Calculated properties

| Compound | Symmetry | Case | Method | Result |
|---|---|---|---|---|
| (112)-oriented Sr2Pt3ZnGe4 surface | P-4m2 | terminated by PtGe over Sr2PtZnGe2 | r²SCAN | outer atoms move out from slab middle (Ge) -0.22 Å; outer atoms move out from slab middle (Pt) -0.30 Å |
| Cs2ZnBr4 | Pnma | (100) surface, ending in Cs over 2 Br, Br, Zn and Cs | r²SCAN+rVV10 | outer atoms move out from slab middle (Cs) 0.01 Å |
| (100)-oriented Ba2CaIn2P4 surface | C2/m | terminated by P over In | r²SCAN+rVV10 | outer atoms move out from slab middle (P) -0.01 Å |
| Ba3Gd4O9 | R32 | (10-11) surface, ending in O over BaO | r²SCAN | outer atoms move out from slab middle (O) -0.43 Å |
| (103)-oriented BaLa2Ta2N6 surface | I4/mmm | terminated by N over La and N | r²SCAN | outer atoms move out from slab middle (N) -0.50 Å |
| (111)-oriented cubic barium chloride surface | - | terminated by Cl over Ba | r²SCAN+rVV10 | outer atoms move out from slab middle (Cl) 0.03 Å |
| (101)-oriented Ba(NH3)(BH4)2 surface | Pnma | terminated by 2 H over half a plane of H and H | r²SCAN | outer atoms move out from slab middle (H) -0.01 Å |
| (110)-oriented CuNbO3 surface | C2/m | terminated by O over O and Cu | r²SCAN | outer atoms move out from slab middle (O) 0.07 Å |